- MgPb2Se3 in P-3m1, (10-10) surface, 3.6 Å film: SG4 (remark: doubtful: it includes the strain energy of another functional's geometry) surface energy σ 0.50 J/m2
- hexagonal Zr3RhGa5 in P-62m, (10-10) facet, 11.4 Å film: r2SCAN meta-GGA computed band-gap energy 0.00 eV
- L12 TiCo3 in Pm-3m, (311) surface, 4.3 Å film: DFT (PBEsol) (remark: doubtful) electronic DOS in a window of about ±0.2 eV centered on the Fermi energy 1.151 states/eV per atom, spin polarization near the Fermi level -58.29 %, largest local spin magnetic moment μ_spin 1.523 μ_B
- trigonal Ta4V2C3 in P3m1, neutral vanadium vacancy defect (site 1 of 2), 36-atom cell, from the pure elements: r2SCAN meta-GGA E_form 4.81 eV
- In2GaNSb2 in P3m1: DFT (PBEsol) K0 56 GPa
- HfNi2Si2 in I4/mmm: r²SCAN+rVV10+SOC electronic DOS in a window of about ±0.4 eV centered on the Fermi energy 0.539 states/eV per atom
- Nb2GaC MAX phase, Mo replacing Nb, 1 in 16: SevenNet-l3i5 (machine-learned potential) ΔE_sub 0.74 eV
- ZrSn2Se6, P substituting for Se in a sheet, 1 in 24: MS1 electron work function 5.84 eV
- trigonal SrH2S2 in P-3m1, free-standing 2D crystal, 1 layer: HSEsol computed smallest direct gap 4.894 eV, orientationally averaged effective hole mass (harmonic average) 0.823 m_0
- GeRhTe3, neutral Rh vacancy in a sheet, 30-atom cell, from the pure elements: HSE06 hybrid DFT (remark: doubtful: it includes the strain energy of another functional's geometry) E_form 4.11 eV
- tetragonal Y3Pt2Ni in P4/mmm: HISS K0 106 GPa
- tetragonal Sc5PtNi4 in P4/mmm, neutral Sc vacancy defect (site 3 of 3), 40-atom cell, from the pure elements: PET-MAD-S 1.6 (machine-learned potential) E_form 2.83 eV
- tetragonal Sc3Pt2In in P4/mmm: DFT (PBEsol) electronic DOS in a window of about ±0.2 eV centered on the Fermi energy 0.702 states/eV per atom
- tetragonal LaTi2Rh2 in I4/mmm, (100) facet, 4.3 Å film: PET-OMAD-S (machine-learned potential) surface energy σ 1.49 J/m2
- Mn2As, (110)-oriented film, about 8 Å thick, with Cu for the outermost Mn: PBEsol+DMFT max. long-lived d moment (PM state) 3.127 μ_B, maximum short-time (τ = 0) d-shell moment 3.383 μ_B
- triclinic Nb3VS12 in P1: rev-vdW-DF2 average nearest-neighbor distance around V (CN = 8) 2.486 angstrom